Calculated properties

(110) cleavage through a layer of substitutional Si on Ru sites in RuAl (Pm-3m, cubic) (Si at 1.99 atoms per nm² = 1 per 4 primitive cells of the plane, no net charge, fracture between atomic planes spaced 2.11 Å, Ru+Al-terminated on both sides) was studied in r²SCAN (remark: not checked against measurements; r2SCAN probably overstates the clean faces' magnetism), where its change in relaxed cleavage energy per silicon atom (energy of segregation from the crystal to the cleaved surface, negative means embrittlement) equals -1.39 eV, its relative change in relaxed W_sep vs. the pure crystal equals -9.1 % and its energy per unit cross-sectional area to cleave into two relaxed surfaces equals 4.43 J/m².